formula; space group; method; shear elastic modulus [GPa]; elastic modulus [GPa]; ν; calculated density [g cm⁻³]; bulk modulus −V(∂P/∂V) [GPa]; universal anisotropy
titanium tantalum boride (Ti2TaB6); P6/mmm; r2SCAN meta-GGA; 258; 592; 0.15; 7.23; 279; 0.13
YMgAgZn; F-43m; r2SCAN meta-GGA; 30.5; 79.7; 0.31; 5.84; 69.1; 0.46